Simulation summary

Formula, System, Method, Remark, Gallium-71 quadrupolar coupling C_Q [MHz], EFG tensor asymmetry
"InGaZnO4 (amorphous, low density, 4.75 g/cm³)", "Ga atom (bonded to 4 O at 1.81 to 1.89 Å) (the 3rd highest in coupling of 4 such), defect-free, quenched sample 8", r²SCAN, "such values missed their lab check; a learned potential made the glass; the sign means little, as η is near 1", 9.4, 0.96